crystal; symmetry; case; method; remark; result
pristine Ru(0001); -; gain peak (mostly the wag of CH2 bonded to C and S) in the infrared difference spectrum (after less before, reacting groups only, field normal to the surface, 20 cm-1 line width) of the step EtSH → SEt* + H* (EtSH dissociates at a bond to H), 1.0 nm² cell; r2SCAN+rVV10; "such values missed their lab check in r2SCAN+rVV10; the product may have lower forms"; harmonic wavenumber 1238 cm-1
gas-phase DEA reaction e⁻ + RhH → Rh⁻ + H; -; -; B2GP-PLYP-D3(BJ)//ωB97X-D3(BJ); "not checked against measurements; an atom's spin-orbit lowering may be too small"; thermochemical threshold Eth(0 K) 1.79 eV
NbAu2; No. 191; r2SCAN structure; HSE06 + Boltzmann transport with a constant mean free path; "not checked against measurements; the lattice has imaginary phonons at 295 K in one or more functionals"; "Δρ⊥/ρ0 (orbital, averaged over three axes, Bλ = 100 T·nm) 0.85 %; Δρ⊥/ρ0 (orbital, averaged over three axes, Bλ = 1000 T·nm) 39 %; orbital LMR at B × MFP = 100 T nm (mean of three axes) 0.13 %; orbital LMR at B × MFP = 1000 T nm (mean of three axes) 2.3 %"
beta-trisilicon tetranitride; -; O_i–Al_Si, charge 0, spin 1/2, about C1 symmetry, nucleus: O with 1 N at 1.44 Å and 1 Al at 1.99 Å, part of the defect and with the most spin; PBEsol on HSE06 geometries; -; "isotropic hyperfine interaction with the oxygen-17 nucleus -20.5 MHz; uniaxial hyperfine constant b of the oxygen-17 nucleus (A∥ = a + 2b) -62.3 MHz; ¹⁷O nuclear quadrupole coupling e²Qq/h 12.5 MHz; ∫(ρ↑ − ρ↓) dV over the atom's Voronoi cell 0.372 electrons"
gaseous Rh(EtCp)2; -; name: bis(ethylcyclopentadienyl)rhodium; r2SCAN-D4//ωB97X-D3(BJ); "not checked against measurements; a ground state's spin is unsure"; "EA_ad 0.23 eV; anion vertical electron detachment energy (VEDE) 0.84 eV"
single gas-phase pair of neutral Kr and Os atoms; -; lowest electronic state found, positive if the Os end is positive; scalar-relativistic r2SCAN; -; "dipole moment at R = 2.4 Å -3.03 D; dipole moment at R = 2.6 Å -2.53 D; dipole moment at R = 2.8 Å -2.03 D; dipole moment at R = 3 Å -1.56 D; dipole moment at R = 3.25 Å -1.07 D"
prereaction complex for the ligand exchange TaI5(g) + Al(C2H5)3(g) → Ta(C2H5)I4(g) + Al(C2H5)2I(g); -; singlet; ωB97X-D3(BJ); -; "separation of the aluminum and iodine atoms between which the reaction forms a bond 2.81 angstrom; bond order (Mayer) of the Al–I bond formed on going from reactants to products 0.39"
*BHCl2 → *BCl2 + *H over Cu(111); -; -; harmonic transition-state theory on optB88-vdW//rev-vdW-DF2; the same calculation in rev-vdW-DF2 missed its lab check on barriers; "base-10 logarithm of the forward reaction rate constant in s⁻¹ at 200 °C 8.2; base-10 logarithm of the forward reaction rate constant in s⁻¹ at 300 °C 9.2; base-10 logarithm of the forward reaction rate constant in s⁻¹ at 400 °C 9.9; log10 kb (s⁻¹ per site, unit coverages) at 300 °C 10.5; log10 of the reaction probability per incident gas molecule at 300 °C -2.1"
polar dissociation of an isolated SnF3Cl molecule to SnF3⁺ and Cl⁻ by electron impact; -; -; CCSD(T)//ωB97X-D3(BJ); not checked against measurements; thermochemical threshold Eth(0 K) 10.20 eV
vacancy–substitutional complex V_S–Cr_Mo in a freestanding 2H-MoS2 sheet; -; -; HSE06; such values missed their lab check; "double acceptor level (-/2-) above Ev 2.59 eV; double acceptor level (-/2-) below Ec -0.37 eV; defect level ε(-1/-2) with respect to the vacuum level -3.78 eV"
yttrium-doped Hf0.5Zr0.5O2 in the polar Pca2_1 phase, Y on 6.25% of cation sites with compensating V_O on 1.56% of O sites; -; (111) film at -3% biaxial strain, one quasi-random Hf15Zr15Y2O63 cell, uniform polarization reversal with oxygen crossing the cation planes, through Pbcm; r2SCAN; "the same calculation in r2SCAN+rVV10 missed its lab check; real films switch at far lower fields"; "intrinsic coercive field from max. dE/dP along the path, forward switching 15.0 MV/cm; backward-switching intrinsic Ec, from the steepest gradient of the energy–polarization path 14.6 MV/cm"
CH2CHC on Si-terminated Mo3Si(110); -; -; r2SCAN+rVV10//rev-vdW-DF2; the same calculation in rev-vdW-DF2 missed its lab check; formation energy ΔEf with respect to gaseous CH4 and H2 3.38 eV